Calculated properties

When the reaction Ru(dmpd)2* → Ru(CH3C(CH)CHC(CH2)CH3)(dmpd)* + H* on Ru(10-15) (dmpd: 2,4-dimethylpentadienyl) is calculated with harmonic transition-state theory on rev-vdW-DF2 (remark: this method missed its lab check on barriers), the log10 of the forward rate constant in s⁻¹ at 200 °C is 13.0, the log10 of the forward rate constant in s⁻¹ at 300 °C is 13.1, the log10 of the forward rate constant in s⁻¹ at 400 °C is 13.1, the log10 of the reverse rate constant in s⁻¹ at 300 °C, per site at unit coverages is -1.1 and the common logarithm of the reaction probability per molecule striking the surface from the gas at 300 °C is 0.0.
When CH3CH2CH2(a) → CH3CHCH2(a) + H(a) on TiN(100)-N/Ti is calculated with harmonic transition-state theory on optB88-vdW//rev-vdW-DF2 (remark: the same calculation in rev-vdW-DF2 missed its lab check on barriers), the log10 of the forward rate constant in s⁻¹ at 200 °C is 2.9, the log10 of the forward rate constant in s⁻¹ at 300 °C is 4.7, the log10 of the forward rate constant in s⁻¹ at 400 °C is 6.0 and the log10 of the reverse rate constant in s⁻¹ at 300 °C, per site at unit coverages is 9.0.